Simulation summary

formula, space group, method, average volume per atom [Å3/atom]
Pb8STe7, Pmmm, DFT (PBEsol), 32